DFT results

At the r2SCAN+rVV10 level, a freestanding ZrO2 membrane with (-111) faces and 6 cation layers, derived from the monoclinic P21/c polymorph (bare, doped with 1 Al for Zr and 1 interstitial H per 44 Å² cell, dopants in the outermost cation layer) (remark: not checked against measurements) shows an energy of solution of aluminum from corundum and H2O, forming monoclinic ZrO2 of -0.121 eV per Al and a ΔE_vac(doped) − ΔE_vac(undoped) with ΔE_vac taken as dopant-side face minus far face of -0.21 eV.

According to r2SCAN on r2SCAN+rVV10 geometries, a substrate-free HfO2 film with a thickness of 6 cation layers, cut parallel to the (100) plane of the polar Pca21 crystal (polar axis c, 1×2 cell, bare, doped with 1 Al for Hf and 1 interstitial H per 51 Å² cell, dopants in the second cation layer) (remark: not checked against measurements; includes a lasting rearrangement of the host) has an energy of solution of aluminum from corundum and H2O, forming monoclinic HfO2 of -0.341 eV per Al and a ΔE_vac(doped) − ΔE_vac(undoped) with ΔE_vac taken as dopant-side face minus far face of 0.24 eV.